1. Al in #225, Pd_Al at the 1/2⟨110⟩ edge dislocation, slip vector 1/2⟨110⟩ on (111), line sense along ⟨112⟩, one defect per 9.8 Å of dislocation length: DFT-PBEsol distance from Pd to its nearest atom (in the bulk) 2.8 Å, Löwdin charge of Pd (in the bulk) 0.50 e